Simulation summary

We ran ωB97M-V/SMD//B3LYP-D4 on the first transition state in the aqueous cleavage of the Si-C bond of Si(OH)3-CH3 (a cluster model of a low-k organosilicate) by water (6 further explicit waters, in pure water, dissociative path; at this point: Si-C breaks and 3 H transfers) and found that its Si-C Wiberg bond order (bond to the leaving group) is 0.43, its intrinsic atomic orbital charge on the central Si is 1.85 e and its intrinsic atomic orbital charge on the leaving C is -0.92 e.
We ran ωB97M-V/SMD//B3LYP-D4 on the second transition state in the aqueous cleavage of the Si-C bond of SiF3-CF3 (a cluster model of a low-k film, as made or after a plasma) by HF2⁻ (3 further explicit waters, etchant at 1 mol/L, associative path; at this point: Si-F forms and 2 H transfers) and found that its Si-C Wiberg bond order (bond to the leaving group) is 0.63, its intrinsic atomic orbital charge on the central Si is 1.93 e, its intrinsic atomic orbital charge on the leaving C is 0.54 e and its Si-F Wiberg bond order (forming bond) is 0.05.
When the intermediate in the aqueous cleavage of the Si-C bond of SiF3-CF3 (a cluster model of a low-k film, as made or after a plasma) by HF (3 further explicit waters, etchant at 1 mol/L, associative path; at this point: adduct) is calculated with ωB97M-V/SMD//B3LYP-D4, the Si-C Wiberg bond order (bond to the leaving group) is 0.63, the intrinsic atomic orbital charge on the central Si is 1.95 e and the intrinsic atomic orbital charge on the leaving C is 0.54 e.
When the intermediate in the aqueous cleavage of the Si-C bond of SiF3-C6H5 (a cluster model of a low-k film, as made or after a plasma) by HF (3 further explicit waters, etchant at 1 mol/L, associative path; at this point: adduct) is calculated with ωB97M-V/SMD//B3LYP-D4, the Si-C Wiberg bond order (bond to the leaving group) is 0.73, the intrinsic atomic orbital charge on the central Si is 1.95 e and the intrinsic atomic orbital charge on the leaving C is -0.45 e.
When the first transition state in the aqueous oxidation of the Si-C bond of Si(OSiH3)2(OH)-CH3 (a cluster model of a low-k organosilicate) by H2SO5 (3 further explicit waters, etchant at 1 mol/L, its parts already together, multistep oxidation; at this point: Si-O forms and H transfer) is calculated with ωB97M-V/SMD//B3LYP-D4, the Si-C Wiberg bond order (bond to the leaving group) is 0.81, the intrinsic atomic orbital charge on the central Si is 1.79 e, the intrinsic atomic orbital charge on the leaving C is -0.91 e and the Si-O Wiberg bond order (forming bond) is 0.31.
We ran ωB97M-V/SMD//B3LYP-D4 on the second transition state in the aqueous cleavage of the Si-C bond of Si(OH)3-CH3 (a cluster model of a low-k organosilicate) by F⁻ (1 further explicit water, etchant at 1 mol/L, associative path; at this point: Si-C breaks and 2 H transfers) and found that its Si-C Wiberg bond order (bond to the leaving group) is 0.19, its intrinsic atomic orbital charge on the central Si is 1.93 e and its intrinsic atomic orbital charge on the leaving C is -1.07 e.
When the second intermediate in the aqueous oxidation of the Si-C bond of Si(OH)F2-CH2SiH3 (a cluster model of SiC or SiCO) by peracetic acid (3 further explicit waters, etchant at 1 mol/L, multistep oxidation; at this point: adduct) is calculated with ωB97M-V/SMD//B3LYP-D4, the Si-C Wiberg bond order (bond to the leaving group) is 0.72, the intrinsic atomic orbital charge on the central Si is 1.80 e and the intrinsic atomic orbital charge on the leaving C is -1.11 e.
When the first transition state in the aqueous cleavage of the Si-C bond of Si(OH)2F-CH2SiH3 (a cluster model of SiC or SiCO) by two HF (3 further explicit waters, etchant at 1 mol/L, its parts already together, associative path; at this point: Si-F forms) is calculated with ωB97M-V/SMD//B3LYP-D4, the Si-C Wiberg bond order (bond to the leaving group) is 0.78, the intrinsic atomic orbital charge on the central Si is 1.88 e, the intrinsic atomic orbital charge on the leaving C is -1.13 e and the Si-F Wiberg bond order (forming bond) is 0.17.
We ran ωB97M-V/SMD//B3LYP-D4 on the first intermediate in the aqueous cleavage of the Si-C bond of Si(OH)2F-CH3 (a cluster model of a low-k organosilicate) by NH2O⁻ (3 further explicit waters, etchant at 1 mol/L, associative path; at this point: adduct) and found that its Si-C Wiberg bond order (bond to the leaving group) is 0.75, its intrinsic atomic orbital charge on the central Si is 1.81 e and its intrinsic atomic orbital charge on the leaving C is -0.93 e.
We ran ωB97M-V/SMD//B3LYP-D4 on the fourth transition state in the aqueous cleavage of the Si-C bond of Si(OH)F2-CH3 (a cluster model of a low-k organosilicate) by F⁻ with NH4⁺ (3 further explicit waters, etchant at 1 mol/L, its parts already together, associative path; at this point: Si-C breaks and H transfer) and found that its Si-C Wiberg bond order (bond to the leaving group) is 0.37, its intrinsic atomic orbital charge on the central Si is 1.93 e and its intrinsic atomic orbital charge on the leaving C is -0.90 e.
When the first intermediate in the aqueous cleavage of the Si-C bond of SiF3-C6H5 (a cluster model of a low-k film, as made or after a plasma) by OH⁻ (3 further explicit waters, etchant at 1 mol/L, associative path; at this point: adduct) is calculated with ωB97M-V/SMD//B3LYP-D4, the Si-C Wiberg bond order (bond to the leaving group) is 0.71, the intrinsic atomic orbital charge on the central Si is 1.91 e, the intrinsic atomic orbital charge on the leaving C is -0.44 e and the Si-O Wiberg bond order (new bond) is 0.70.
We ran ωB97M-V/SMD//B3LYP-D4 on the aqueous species SiF3–C2H5 (pre-attack state, target bond denoted by the dash) and found that its Si-C Wiberg bond order (bond to the leaving group) is 0.83, its intrinsic atomic orbital charge on the central Si is 2.03 e, its intrinsic atomic orbital charge on the leaving C is -0.77 e, its HOMO energy is -11.479 eV and its LUMO energy (may be a diffuse state) is 0.902 eV.